## Y8Ge3TeSe4 (R-3m), B_i^{0} defect, 32-atom cell
r2SCAN+rVV10 results
density of states within about 0.4 eV of the Fermi energy: 0.268 states/eV per atom

## CaScZn4 (F-43m), Hf_Sc defect, 1 in 4
vdW-DF results
density of states within about 0.4 eV of the Fermi energy: 0.574 states/eV per atom

## Mg5Zn2In (Fmmm), O_i^{0} defect, 32-atom cell
HSE06 results
density of states within about 0.4 eV of the Fermi energy: 0.319 states/eV per atom

## TiCo2Al3 (P4/mmm), neutral Co vacancy, 24-atom cell
HSEsol results
density of states within about 0.4 eV of the Fermi energy: 0.353 states/eV per atom

## Ti2WRu (P4/mmm), Pd_Ru defect, 10% Pd
r2SCAN-L results
density of states within about 0.4 eV of the Fermi energy: 0.791 states/eV per atom

## NpPd5Al2 (Fmmm)
MS0 results
density of states within about 0.4 eV of the Fermi energy: 0.562 states/eV per atom
maximum local spin moment: 3.267 μB

## TiMo3S2Te6 (Pm), V substituting for Mo (next to 2 S and 4 Te), 1 in 6
rVV10 results
density of states within about 0.4 eV of the Fermi energy: 0.557 states/eV per atom

## IrSn (P-3m1), Lu_Sn defect, 1 in 18
optB88-vdW results
density of states within about 0.4 eV of the Fermi energy: 0.444 states/eV per atom

## Hf5TiCuTe2 (Amm2)
HSE06 results
density of states within about 0.4 eV of the Fermi energy: 0.406 states/eV per atom
ΔH_mix relative to Hf6CuTe2 (P-62m) and Ti6CuTe2 (P-62m): 24.07 meV per atom

## Co2FeSi (Fm-3m), As substituting for Fe, 1 in 8
HSEsol results
density of states within about 0.4 eV of the Fermi energy: 0.114 states/eV per atom
spin polarization ratio near the Fermi energy: 99.78 %
net spin magnetisation per cell: 45 μB
maximum local spin moment: 3.327 μB

## TaNbN2 (P-62m)
r²SCAN results
density of states within about 0.4 eV of the Fermi energy: 0.068 states/eV per atom

## TaNb5C3 (R3), Ta_i^{0} defect, 36-atom cell
TM results
remark: doubtful: the average over energy may be far from the value at the Fermi level itself, and can even change the other way
density of states within about 0.4 eV of the Fermi energy: 0.438 states/eV per atom

## ScCo2NiC (P4/mmm), V_C^{0} defect, 30-atom cell
HSE06 results
density of states within about 0.4 eV of the Fermi energy: 0.287 states/eV per atom

## Sc4AgAl3 (Pmmm), Ag_Al^{0} defect (site 1 of 2), 32-atom cell
PBEsol results
density of states within about 0.4 eV of the Fermi energy: 0.739 states/eV per atom

## NiPt (C2/m), Ag_Ni defect (next to 4 Ni and 8 Pt), 1 in 16
PBEsol results
remark: doubtful: it relaxed to a cell whose proportions differ from the given one's by over 8%
density of states within about 0.4 eV of the Fermi energy: 1.462 states/eV per atom
spin polarization ratio near the Fermi energy: -39.03 %
net spin magnetisation per cell: 14.52 μB
maximum local spin moment: 0.753 μB

## Ca2Zn3Al (P63/mmc), Mg substituting for Zn, 1 in 18
r²SCAN results
density of states within about 0.4 eV of the Fermi energy: 0.377 states/eV per atom